First-principles data

## cubic perovskite BaMoO3 (space group Pm-3m), Se substituting for Mo, 1 in 8
r2SCAN results
a: 4.047 Å
ΔV_atom/V_atom: 0.697 %

## Co2FeSe4 (space group C2/m, #12)
PBEsol results
average volume per atom: 15 Å^3/atom

## Lu2Si2O7(010) (space group P21/c, #14), slab thickness = 5.3 Å
HSE06 results
surface energy σ: 1.1 J/m2

## CaTiF6 (space group C2/m), (100) surface, 4.1 Å film
r2SCAN results
valence band maximum below the vacuum level: 9.4 eV

## AuPt2Te3 (space group P-3m1, #164), Se replacing Te, 1 of 18 replaced
HSE06 results
remark: doubtful: it includes the strain energy of another functional's geometry
ΔE_sub: 0.0 eV

## YRh2Zn4 (space group P42/mnm), (100) surface, 14.7 Å film
r2SCAN results
N(E) within ~0.2 eV of E_F: 0.352 states/eV per atom

## InCu2LaO4(11-20) (space group P-3m1, #164), slab thickness = 5.4 Å
HSE12s+SOC results
remark: doubtful: it includes the strain energy of another functional's geometry
surface energy σ: 0.7 J/m2

## GaFe4Ti5(101) (space group P4/mmm, #123), slab thickness = 5.7 Å
HSE06 results
remark: doubtful: it includes the strain energy of another functional's geometry
surface energy σ: 2.9 J/m2

## SnSe2, P replacing Se in a sheet, 1 of 24 replaced
HSE06 results
work function φ: 6.5 eV

## TeAsI (space group P21/m, #11), neutral Te vacancy, 24 atoms per supercell
r²SCAN+D3(BJ) results
mean outward relaxation of the nearest neighbours around the defect: -0.176 Å
maximum atomic displacement in the host lattice: 0.605 Å

## CdHg6SeTe4S2 (space group Cm)
r2SCAN results
G_H: 13.96 GPa
VRH-averaged elastic modulus E: 37.95 GPa
mixing energy relative to CdHg6SeTe6 and CdHg6SeS6 in the Imm2 structure: 10.38 meV atom⁻¹
Poisson's ratio from the Hill-averaged bulk and shear moduli: 0.359
isotropic aggregate V_P: 2.933 km/s
S-wave velocity of the polycrystalline material: 1.374 km/s

## SrCa3Ir2Rh6 (space group R3m)
PET-OMAD-S (machine-learned potential) results
incompressibility: 140 GPa

## NiLaGeN(100) (space group P4/nmm, #129), slab thickness = 7.6 Å
EV93 results
work function φ: 2.5 eV

## WV3Se8, sheet
PBEsol+DMFT results
largest paramagnetic-state d-shell local moment at long times: 0.613 Bohr magnetons
highest instantaneous on-site magnetic moment of the d electrons: 1.881 Bohr magnetons

## In3La12Mg (space group P4/mmm, #123)
PET-OMat-S (machine-learned potential) results
incompressibility: 34 GPa

## Ag2BeSiTe2Se2 (space group C2, #5)
PBEsol results
Poisson's ratio from the Hill-averaged bulk and shear moduli: 0.352
isotropic aggregate V_P: 3.804 km/s
S-wave velocity of the polycrystalline material: 1.820 km/s
Debye characteristic temperature from elastic data: 210.1 K

## Hf2PdSb3 (space group P-4m2), Zn substituting for Pd, 1 in 4
HSE06 results
N(E) within ~0.4 eV of E_F: 0.371 states/eV per atom

## ordered Ga0.8Al0.2Sb (space group F222, #22), Si replacing Sb (site 3 of 3), 1 of 15 replaced
PBEsol results
ΔE_sub: 0.4 eV

## AuCs5AsP (space group R3m, #160)
PBEsol results
isotropic aggregate V_P: 2.245 km/s
S-wave velocity of the polycrystalline material: 1.134 km/s
Debye characteristic temperature from elastic data: 113.2 K

## MoMn2Al, (110) film, about 8 Å thick, with Sn for the outermost Al
LDA results
N(E) within ~0.2 eV of E_F: 0.960 states/eV per atom
spin polarization near E_F: -42.90 %
maximum site-projected spin moment: 1.520 Bohr magnetons

## NbAs2 (space group C2/m), Fe substituting for As (8-fold site), 1 in 24
r²SCAN0 results
total spin magnetic moment of the cell: 1 Bohr magnetons
maximum site-projected spin moment: 3.270 Bohr magnetons

## ordered Bi2Mo0.5W0.5O6 (space group C2, #5)
r2SCAN results
average distance d_avg from W to the 4 nearest atoms: 1.836 Å
average distance d_avg from Mo to the 4 nearest atoms: 1.818 Å

## ZrTi2N3 (space group P-3m1), Hf substituting for Zr, 1 in 8
HSE06 results
ΔE_sub: 0.1 eV

## Ga2AuLa (space group R-3m, #166), neutral Ga-on-Au antisite, 32 atoms per supercell
r2SCAN results
N(E) within ~0.4 eV of E_F: 0.422 states/eV per atom